Simulation summary

r²SCAN+rVV10 gives orthorhombic MgSiN2(010)/orthorhombic Rb2PtS2(001) a work of separation of 0.409 J/m^2, a minimum atom–atom distance between film and substrate of 2.63 angstrom and an interface dipole barrier of 2.59 eV. r²SCAN+rVV10 with HSE06 band edges gives Pm-3m BaMoO3(100) on P-43m Cu3VSe4(100) (remark: this method failed a lab check: a barrier's change between two metals on one substrate) a Schottky barrier to the conduction band of 0.499 eV and a Schottky barrier to the valence band of 1.20 eV. r²SCAN+rVV10 with HSE06 band edges gives rhombohedral SrCN2(01-12) covered by cubic TiN(100) (remark: this method failed a lab check: a barrier's change between two metals on one substrate) a Schottky barrier to the conduction band of 1.25 eV and a Schottky barrier to the valence band of 3.16 eV. HSE06 + spin-orbit coupling predicts that Cd0.25Mg0.75S0.375Se0.3125Te0.3125/In0.1875Al0.8125As0.375Sb0.625 on GaSb(110) (remark: this method failed a lab check: barrier for electrons) has a conduction band offset Ec(In0.1875Al0.8125As0.375Sb0.625) − Ec(Cd0.25Mg0.75S0.375Se0.3125Te0.3125) of 0.463 eV. r²SCAN+rVV10 predicts that Fm-3m NbN(100) on F-43m SiC(110), fit 2 (remark: this method failed a lab check: work of separation) has a work of separation of 2.48 J/m^2. r²SCAN+rVV10 gives Sn(100) on W-ended WC(0001) (tungsten carbide structure) a work of separation of 3.09 J/m^2, a work of adhesion (limited to the metal's work of cohesion) of 1.19 J/m^2, an equilibrium contact angle of 0 degrees and an interfacial spacing d of 2.38 angstrom. r²SCAN+rVV10 gives Pmmn Cu3Al(100) on Fm-3m PrH2(111) a work of separation of 1.92 J/m^2, a minimum atom–atom distance between film and substrate of 1.76 angstrom and a CPD of 2.06 eV. r²SCAN+rVV10 gives hexagonal NdGa2(0001)/trigonal Ge2As2Te5(0001) a minimum atom–atom distance between film and substrate of 3.20 angstrom and an interface dipole barrier of -0.671 eV. r²SCAN+rVV10 gives tetragonal Gd2BiO2(001)/cubic AlSb(100) (remark: this method failed a lab check: work of separation) a work of separation of 1.90 J/m^2. r²SCAN+rVV10 with HSE06 band edges predicts that orthorhombic DyCl3(001) grown on cubic Ge(100) (remark: 4f levels left out) has a valence band offset Ev(DyCl3) − Ev(Ge) of -3.67 eV and a conduction band offset Ec(DyCl3) − Ec(Ge) of 0.443 eV. DFT-r2SCAN predicts that TlV on amorphous HfO2 (remark: a learned potential made the glass) has a workfunction of the detached gate metal of 3.69 eV and a work of separation W_sep without relaxation of 0.576 J/m^2. HSE06 + spin-orbit coupling predicts that the interface of Ge1−xSnx (x = 0.125) with Si1−xGex (x = 0.59375), strained to Ge (001) has a conduction band offset Ec(Si0.40625Ge0.59375) − Ec(Ge0.875Sn0.125) of -0.165 eV, a valence band offset Ev(Ge0.875Sn0.125) − Ev(Si0.40625Ge0.59375) of 0.492 eV and a calculated energy gap of Si0.40625Ge0.59375 of 0.710 eV.